Ir(cyclo[C(CHCH3)CHCHCHCH]) adsorbed on Al/Ir-terminated IrAl(110) | rev-vdW-DF2 | minimum adsorbate–surface Ir–Al distance 2.38 Å | minimum Ir-Ir bond length between adsorbate and surface 2.55 Å | minimum adsorbate–surface C–Ir distance 2.21 Å | internal Ir-C bond length of the adsorbate 2.09 Å | longest carbon-carbon bond length in the adsorbate 1.52 Å